Computed values

With r²SCAN, we obtain for the (11-20) surface of ScCu2N2I [P-6m2] (6.5 Å film) a surface energy per unit area of 0.47 J m-2.
Calculations on the chalcopyrite AGS(110) surface [I-42d] (d_slab = 18.0 Å) with r²SCAN yield a surface energy per unit area of 0.46 J m-2.
Calculations on the RuRhAl2(110) surface [P4/mmm] (d_slab = 4.2 Å) with GGA-PBEsol yield a surface energy per unit area of 2.56 J m-2.
Calculations on the (11-20) surface of wurtzite ZnSe [P63mc] (6.0 Å film) with GGA-PBEsol yield a surface energy per unit area of 0.39 J m-2. Experiment gives ZnSe (F-43m) a surface energy of 0.6 J/m² ((110) face, fracture energy, fracture experiments).
With PET-OMAD-S+D3(BJ) (machine-learned potential), we obtain for the rhodium sesquioxide(0001) surface [R-3c] (d_slab = 4.6 Å) a surface energy per unit area of 1.78 J m-2.
With GGA-PBE, we obtain for the epsilon-tantalum mononitride(10-10) surface [P-62m] (d_slab = 6.0 Å) a surface energy per unit area of 3.26 J m-2.
Calculations on the (11-20) surface of Ni2SbAs [P-6m2] (5.6 Å film) with r²SCAN (remark: doubtful: it includes the strain energy of another functional's geometry) yield a surface energy per unit area of 1.09 J m-2.
With WC, we obtain for the PtPdTe4(010) surface [P2_1/c] (d_slab = 9.9 Å) (remark: doubtful: it includes the strain energy of another functional's geometry) a surface energy per unit area of 0.44 J m-2.
With GGA-PBEsol, we obtain for the (11-20) surface of wurtzite InN [P63mc] (7.1 Å film) a surface energy per unit area of 1.44 J m-2.
Calculations on the ordered SrZr0.5Ti0.5O3(100) surface [I4/m] (d_slab = 11.2 Å) with GGA-PBEsol yield a surface energy per unit area of 1.09 J m-2.
Calculations on the (10-10) surface of GaAl [R-3m] (5.0 Å film) with PBE+D3 (remark: doubtful: it includes the strain energy of another functional's geometry) yield a surface energy per unit area of 0.77 J m-2.
With rSCAN, we obtain for the ordered MgS0.75Te0.25(11-20) surface [P3m1] (d_slab = 8.3 Å) (remark: doubtful: it includes the strain energy of another functional's geometry) a surface energy per unit area of 0.45 J m-2.
Calculations on the (110) surface of MgZnO2 [P4/mmm] (8.5 Å film) with PBE+D3 (remark: doubtful: it includes the strain energy of another functional's geometry) yield a surface energy per unit area of 1.17 J m-2.
Calculations on the B2AlAsSb2(11-20) surface [P3m1] (d_slab = 3.8 Å) with r²SCAN (remark: doubtful: it includes the strain energy of another functional's geometry) yield a surface energy per unit area of 0.77 J m-2.
Calculations on the CuAl3(10-10) surface [P-3m1] (d_slab = 7.3 Å) with GGA-PBE (remark: doubtful: it includes the strain energy of another functional's geometry) yield a surface energy per unit area of 0.65 J m-2.
Calculations on the magnesium metasilicate(100) surface [C2/m] (d_slab = 12.6 Å) with PBE+D3(BJ) (remark: doubtful: it includes the strain energy of another functional's geometry) yield a surface energy per unit area of 0.48 J m-2.
Calculations on the ZrSiC2(11-20) surface [P3m1] (d_slab = 8.2 Å) with GGA-PBEsol (remark: doubtful: the cells may differ in a second way, such as a distortion that only some of them made, so their differences needn't come from the stated change) yield a surface energy per unit area of 1.32 J m-2.
With r2SCAN+rVV10, we obtain for the LiPbOI(010) surface [C2/m] (d_slab = 6.1 Å) (remark: doubtful: it includes the strain energy of another functional's geometry) a surface energy per unit area of 0.35 J m-2.
With GGA-PBE, we obtain for the ScZnInO4(11-20) surface [R3m] (d_slab = 8.6 Å) a surface energy per unit area of 0.99 J m-2.
Calculations on the antimony arsenide(11-20) surface [R3m] (d_slab = 10.1 Å) with GGA-PBEsol yield a surface energy per unit area of 0.52 J m-2.
Calculations on the RuCo3Ni2(11-20) surface [P3m1] (d_slab = 3.8 Å) with GGA-PBEsol yield a surface energy per unit area of 2.91 J m-2.
Calculations on the ScHf2C3(10-10) surface [P-3m1] (d_slab = 11.3 Å) with GGA-PBEsol yield a surface energy per unit area of 3.92 J m-2.
With GGA-PBEsol, we obtain for the pyrite-type osmium(IV) sulfide(001) surface [Pa-3] (d_slab = 11.2 Å) a surface energy per unit area of 1.63 J m-2.
With GGA-PBEsol, we obtain for the TiAl2(001) surface [Cmcm] (d_slab = 3.8 Å) a surface energy per unit area of 1.86 J m-2.
With DFT-LDA, we obtain for the (10-10) surface of NiAs-type MgTe [P63/mmc] (7.3 Å film) a surface energy per unit area of 0.53 J m-2.
With EAM (force field), we obtain for the TiCu(100) surface [Pnma] (d_slab = 7.8 Å) a surface energy per unit area of 1.63 J m-2.
With r²SCAN, we obtain for the Ni2Cu5(100) surface [C2/m] (d_slab = 12.3 Å) a surface energy per unit area of 2.00 J m-2.
Calculations on the ordered Cd0.5Zn0.5Se(11-20) surface [R3m] (d_slab = 8.4 Å) with Stillinger-Weber (force field) yield a surface energy per unit area of 0.83 J m-2.
Calculations on the (001) surface of BaFe2Se3 [Pnma] (4.5 Å film) with SevenNet-0 (machine-learned potential) (remark: not the ground state) yield a surface energy per unit area of 0.38 J m-2.
With SCAN, we obtain for the (10-11) surface of BeF2 [P6222] (13.3 Å film) (remark: doubtful: it includes the strain energy of another functional's geometry) a surface energy per unit area of 0.72 J m-2.
Calculations on the GaAlNAs(11-20) surface [R3m] (d_slab = 7.2 Å) with r2SCAN+rVV10 (remark: doubtful: it includes the strain energy of another functional's geometry) yield a surface energy per unit area of 0.47 J m-2.
With GGA-PBEsol, we obtain for the HfWC(11-20) surface [P3m1] (d_slab = 7.7 Å) a surface energy per unit area of 3.23 J m-2.